Simulation summary

DFT (r2SCAN) predicts that tetragonal Ti₅NbMn₄ (space group P4/mmm) (remark: the magnetic order is undecided) has a magnetic moment of 0.00 μB per atom.

r2SCAN+rVV10 predicts that As2P3Se9 (space group P21/c) has a magnetic moment of 0.00 μB per atom.

DFT (r2SCAN) predicts that orthorhombic MnFe₇ (space group Pmmm) has a magnetic moment of 2.79 μB per atom.

r2SCAN+rVV10 gives Tl3AsSe3 (space group Cm) a magnetic moment of 0.00 μB per atom.

DFT (r2SCAN) predicts that ScRuP (space group P-62m) has a magnetic moment of 0.00 μB per atom.

DFT (r2SCAN) gives Cu6Zn2Ge (space group Cmcm) a magnetic moment of 0.00 μB per atom.

DFT (r2SCAN) gives orthorhombic Ba₇SiN₆ (space group Pbcn) a magnetic moment of 0.00 μB per atom.

hybrid DFT (HSE06) gives stannite-type CuZn₂GaSe₄ a magnetic moment of 0.00 μB per atom.

DFT (r2SCAN) gives monoclinic In₃GaN₄ (space group Cm) a magnetic moment of 0.00 μB per atom.

hybrid DFT (HSE06) gives tetragonal CaAu₂S₂ (space group I4₁/amd) a magnetic moment of 0.00 μB per atom.

vdW-DF-cx predicts that trigonal PrAl₂Si₂ (space group P3̄m1) (remark: 4f moments left out) has a magnetic moment of 0.00 μB per atom.

hybrid DFT (HSE06) gives Lu₂MgS₄ thiospinel a magnetic moment of 0.00 μB per atom.